| crystal | symmetry | system | theory | electron work function [eV] |
|---|---|---|---|---|
| (20-1)-oriented YCuZn surface | C2/m | top layer Y, then Zn | r2SCAN | 2.98 |
| CePd2Ga2 | P4/nmm | (100) surface, ending in CePd2Ga2 over CePd2Ga2 | r2SCAN | 3.91 |
| NdRhSi3 | I4mm | (001) surface, ending in Rh over 2 Si | r2SCAN | 4.50 |
| (110)-oriented Ce$_3$Ga surface | Pm-3m | top layer half a layer of Ce, then CeGa | r2SCAN | 2.95 |
| (111)-oriented WFe$_4$Pt surface | F-43m | top layer Pt, then Fe | r2SCAN | 4.94 |
| Y6Ru2In | Immm | (011) surface, ending in half a plane of In over Y | r2SCAN | 3.29 |
| Nb4CuSi | P4/mcc | (110) surface, ending in Nb over CuSi | r2SCAN | 3.80 |
| (10-11)-oriented Zr$_{10}$Ga$_6$N surface | P-31m | top layer Ga (out of ZrGa), then Zr, Zr (out of ZrGa) and ZrGa | r2SCAN | 3.70 |
| (011)-oriented TiTa$_4$W$_3$ surface | Pmmm | top layer TaW, then TaW and TaW | r2SCAN | 3.96 |
| Ni$_2$O(PO$_4$) | I4$_1$/amd | (101) surface, top layer O, then 3 O | r2SCAN | 8.60 |
| (010)-oriented Ti$_4$NiC$_2$ surface | Cmcm | top layer 2 Ti, then Ti | r2SCAN | 3.75 |
| (10-11)-oriented Sc$_5$Sn$_3$Si surface | P6$_3$/mcm | top layer Sc$_2$Si, then Sn | r2SCAN | 3.44 |